First-principles data

Sr2GaSbO6 (space group R-3), (01-18) surface by r2SCAN -> surface energy σ 1.51 J m-2
In4SbSe3 (space group I4/mmm), (101) surface by r2SCAN+rVV10 -> surface energy σ 0.51 J m-2
murchisite (Cr5S6) (space group P-31c), (0001) surface by r2SCAN -> surface energy σ 0.76 J m-2
(100) Y$_3$ZnN surface (space group No. 221) by r2SCAN -> surface energy σ 1.07 J m-2
HoRh3Si7 (space group R-3c), (11-26) surface by r2SCAN+rVV10 -> surface energy σ 1.86 J m-2
(111) ordered In$_2$Se$_{0.5}$S$_{2.5}$ surface (space group No. 59) by r2SCAN+rVV10 -> surface energy σ 0.44 J m-2
(131) TaNb$_2$C$_3$ surface (space group No. 12) by r2SCAN -> surface energy σ 1.61 J m-2
Ca2MnZn2As2O2 (space group I4/mmm), (105) surface by r2SCAN -> surface energy σ 0.70 J m-2
(210) GdRuGa$_3$ surface (space group No. 221) by r2SCAN+rVV10 -> surface energy σ 1.76 J m-2
(40$\bar{1}$) Cu$_2$ScSe$_3$ surface (space group No. 12) by r2SCAN -> surface energy σ 0.34 J m-2
(100) Ca$_5$Sn$_2$As$_6$ surface (space group No. 55), alternative termination by r2SCAN+rVV10 (remark: may be polar) -> surface energy σ 0.77 J m-2
(11$\bar{2}$0) CdGa$_4$Sb$_4$Se surface (space group No. 160) by r2SCAN+rVV10 -> surface energy σ 0.64 J m-2